DFT results

compound, space group, method, result
Ca5Pd4Ag, "P4/mmm, tetragonal", r²SCAN, CIE L* 85; CIELAB a* 3; yellowness (b*) 10; C* (CIELAB color) 10
SnGe3Te4, "Pmn21, orthorhombic", GW (G0W0 from r²SCAN), theoretical direct gap Eg^dir 0.83 eV; quasiparticle residue at the top of the valence band 0.75; Z factor at the conduction band edge 0.75; theoretical band gap with SOC 0.76 eV; theoretical minimum direct band gap with spin-orbit coupling 0.76 eV
PdAuZnIn, F-43m, r²SCAN, "n(Pd 4d) per atom summed over filled states 9.5; palladium 4d band centre (filled states only, Fermi level at zero) -3.13 eV; n(Au 5d) per atom summed over filled states 9.7; gold 5d band centre (filled states only, Fermi level at zero) -5.36 eV; n(Zn 3d) per atom summed over filled states 10; zinc 3d band centre (filled states only, Fermi level at zero) -7.80 eV"
NaCrTi2O6, "C2/c, monoclinic", r²SCAN+U, hole effective mass at 2° from the c axis 12 m₀
Ti4CN, "P2/m, monoclinic", r²SCAN, σ_abs/V for a small spherical nanoparticle in water at λ = 400–700 nm 15 μm²/μm³; σ_abs/V for a small spherical nanoparticle in water at λ = 700–1350 nm 6.0 μm²/μm³
Pd4BiAs3, "Imm2, orthorhombic", r²SCAN, ρ × λ (worst axis) 25.6 ×10⁻¹⁶ Ω m²
TlAgFeCl5, "C2/c, monoclinic", r²SCAN+U+rVV10, net magnetic moment μ 0.00 μ_B/atom
CsHgScBr6, "P312, trigonal", r²SCAN+rVV10 shifted to the HSE06 gap, ordinary-ray index of refraction at a wavelength of 589 nm 1.96; nc(589 nm) 1.89
SrFe4Al8, "I4/mmm, tetragonal", r²SCAN, mean atoms-in-molecules (AIM) basin volume for Sr 16.5 Å3; mean atoms-in-molecules (AIM) basin volume for Fe 19.1 Å3; mean atoms-in-molecules (AIM) basin volume for Al 13.3 Å3
C17H11IN6, Cc, r²SCAN+rVV10, density of states effective mass for electrons 7.3 m₀; conduction-band effective DOS at 300 K 4.9e+20 per cm³; energy separation between the two lowest conduction bands 0.00 eV; hole mass 5.9 m₀; effective hole mass for density of states calculations 9.8 m₀; valence-band effective DOS at 300 K 7.7e+20 per cm³
C2H5N5, "P21/c, monoclinic", HSE, theoretical electronic band gap 5.22 eV
CaMg5Pt2, "Immm, orthorhombic", r²SCAN, ρ × λ (worst axis) 14.3 ×10⁻¹⁶ Ω m²